{"formula": "Cl at the coincidence interface of Ru(0001) with N-terminated WC-type TaN(0001)", "case": "one solute atom per 1.01 nm², matched at 16:13 surface cells, rotated by 13.9°, TaN strained by 2.2% and 2.2%", "xc": "PBEsol", "remark": "not checked against measurements; an idealized interface, with no sites tried inside the TaN", "segregation energy from a substitutional site in bulk Ru (negative if bound) (most stable site) [eV]": -2.20}
{"formula": "antipolar orthorhombic (Pbca) Hf0.5Zr0.5O2 doped with 12.5 cat.% Sc, charge-compensated by oxygen vacancies on 3.12% of the O sites", "case": "clamped to the polar phase's (001) plane at 0% biaxial strain, in its own lowest orientation, one quasi-random Hf14Zr14Sc4O62 cell", "xc": "r²SCAN+rVV10", "volume per cation site [Å³]": 33.41, "mean in-plane stress (positive if tensile) [GPa]": 1.7}
{"formula": "GaP", "case": "S_P–V_Ga pair, charge -2, atom: S with 3 Ga at 2.35 Å, part of the defect", "xc": "HSE06 ΔSCF on r²SCAN geometries", "remark": "such values missed their lab check, which had only other elements; one k-point can split like atoms by about 0.3 eV", "core-level S 2p binding-energy shift (relative to S on P's site at charge +1) [eV]": -1.47}
{"formula": "hexagonal La2O3", "case": "Zn_La, charge -2, spin 1/2, about Cs symmetry, nucleus: La with 7 O at 2.38 to 2.82 Å, 3.73 Å from the atom with the most spin, mean of 3 alike", "xc": "PBEsol on HSE06 geometries", "remark": "this charge is never the stable one; the isotropic part lacks core polarization", "isotropic ¹³⁹La hyperfine coupling a [MHz]": 36.3, "axial ¹³⁹La hyperfine coupling b (A∥ = a + 2b) [MHz]": 4.40}
{"formula": "short-circuited TaN(111)/Pca2_1-Hf0.5Zr0.5O2(001)/TaN(111) heterostructure with each electrode terminated by its Ta plane", "case": "8 cation planes thick, ordered alloy, rock-salt TaN strained to fit the film, abrupt single-domain model, polarization counted from cubic fluorite, with 1 O added for each outermost cation at its top interface", "xc": "TASK on r²SCAN+rVV10 geometries", "remark": "not checked against measurements; an electrode reconstructed", "difference between the polarities in the two interfaces' mean electron barrier (polarized up minus down) [eV]": -0.58}
{"formula": "AlN", "case": "Hf_Al–Ti_Al pair, charge +1, spin 1/2, about Cs symmetry, nucleus: Hf with 5 N at 2.01 to 2.90 Å, part of the defect, 3.15 Å from the atom with the most spin", "xc": "PBEsol on HSE06 geometries", "net spin on the atom (in its Voronoi cell) [electrons]": 0.066}
{"formula": "amorphous Ga-Zn mixed oxide with a molar Ga-to-Zn ratio of 2:1", "case": "Ga atom (neighbours O at 1.82, 1.85, 1.90 and 1.91 Å; nearest metal Ga at 3.02 Å; 2.16 Å from the defect) at an O vacancy (charge +2; the missing O was bonded to 2 Ga and 2 Zn; nearest metals Ga at 2.2 Å, Zn at 2.4 Å, Ga at 2.4 Å, Zn at 2.7 Å and Zn at 2.8 Å)", "xc": "r²SCAN ΔSCF", "remark": "not checked against measurements; a learned potential made the glass; without the cell's charged background, about 0.2 eV higher per unit of positive charge", "core-level Ga 2p binding-energy shift (relative to its element's mean in the defect-free film) [eV]": 0.64}
{"formula": "N on O's site near the interface of amorphous Al2O3 on amorphous InGa3Zn2O8", "case": "0.2 Å into the amorphous InGa3Zn2O8 from interface 1, at a site bonded to 1 Al + 1 Ga + 1 Zn", "xc": "HSE06", "remark": "one site in one model; a nearby site is lower; a lower state of another sort isn't counted; includes a wider rearrangement of the stack; not converged with the cell's size; this method missed its lab check", "effective correlation energy U (charge +3) [eV]": 0.35, "effective correlation energy U (charge +2) [eV]": 0.67}